Simulation summary

Compound, Symmetry, System, Functional, Remark, Result
NiSi₂, Fm3̄m, "isolated [100] nanowire with a diameter of 1.05 nm, made, 36-atom Ni₁₂Si₂₄ repeat unit", PBEsol on rescaled r²SCAN geometries, -, Fermi-level DOS per atom 0.300 states/(eV atom)
Cu, Fm3̄m, "randomly distributed O interstitials, N_defects/N_sites = 2.9/100", DFT (PBEsol), -, Fermi-level DOS per atom 0.30 states/(eV atom)
RhSi, Pnma, "free-standing 0.64 nm thick (001) film, 8 atomic layers, both faces Si-terminated and cut 0.93 Å above the next Rh layer", RPBE on rescaled r²SCAN geometries, -, Fermi-level DOS per atom 0.494 states/(eV atom)
Mo, Im3̄m, "randomly distributed O interstitials, N_defects/N_sites = 6.0/100", DFT (PBEsol), not fully relaxed, Fermi-level DOS per atom 0.65 states/(eV atom)
Pd₂Si, P6̄2m, "isolated [0001] nanowire with a diameter of 0.79 nm, made, 12-atom Pd₈Si₄ repeat unit", PBEsol + non-self-consistent spin-orbit coupling on rescaled r²SCAN geometries, -, Fermi-level DOS per atom 0.463 states/(eV atom)
AlCu, C2/m, "randomly located copper vacancy defects (V_Cu), 6% of Cu sites, equivalent to 3.0 per 100 total lattice sites", LDA on PBEsol geometries, -, Fermi-level DOS per atom 0.22 states/(eV atom)
Mo₃Al₈, C2/m, "chemical (antisite) disorder, S_LRO = 0.75, versus 1 for the ordered crystal and 0 for random site occupancy", r²SCAN on PBEsol geometries, "a cell changed shape, which a film might not allow", Fermi-level DOS per atom 0.33 states/(eV atom); energy per atom relative to the perfect crystal 0.156 eV atom⁻¹
Al₂Cu, I4/mcm, "chemical (antisite) disorder, S_LRO = 0.74, versus 1 for the ordered crystal and 0 for random site occupancy", LDA on PBEsol geometries, -, Fermi-level DOS per atom 0.33 states/(eV atom); energy per atom relative to the perfect crystal 0.071 eV atom⁻¹
RuAl, Pm-3m, "randomly placed Ru vacancies, 2.8 per 100 lattice sites, or 6% of the Ru sites", LDA on PBEsol geometries, -, Fermi-level DOS per atom 0.79 states/(eV atom)
Os, P6₃/mmc, "isolated [101̄0] nanowire with a diameter of 1.16 nm, made, 36 atoms per period", PBEsol on rescaled r²SCAN geometries, functionals differ widely on its moments, Fermi-level DOS per atom 1.34 states/(eV atom)
NiSi, Pnma, "free-standing 1.19 nm diameter [100] nanowire, 48 atoms per repeat, as Ni24Si24", RPBE on rescaled r²SCAN geometries, -, Fermi-level DOS per atom 0.479 states/(eV atom)
TiSi₂, Cmcm, "silicon atoms randomly occupying titanium lattice sites, 36% of Ti sites, equivalent to 12.1 per 100 total lattice sites", DFT (PBEsol), the lattice partly rebuilt itself on relaxing; not fully relaxed, Fermi-level DOS per atom 0.34 states/(eV atom)
Ta₂N, P3̄m1, "tungsten atoms randomly occupying tantalum lattice sites, 18% of Ta sites, equivalent to 12.1 per 100 total lattice sites", LDA on PBEsol geometries, "a cell changed shape, which a film might not allow", Fermi-level DOS per atom 0.47 states/(eV atom)
Ir₈₀O₂₀ with an amorphous structure, -, melt-and-quench method, DFT (PBEsol), "its elements have begun to separate, so it may depend on the cell's size; a learned potential made the glass", g(E_F) 0.95 states/(eV atom)
amorphous Al3Hf, -, melt-quenched, LDA on PBEsol geometries, a learned potential made the glass, g(E_F) 0.48 states/(eV atom); energy above the I4/mmm crystal 0.234 eV/atom
NiAl, Pm-3m, "free-standing 1.07 nm thick (111) film, 13 atomic layers, both faces Al-terminated, with 7.1 H atoms/nm² adsorbed in an ordered layer on the top face", DFT (r2SCAN), -, Fermi-level DOS normalized per conductor atom 0.628 states/(eV atom)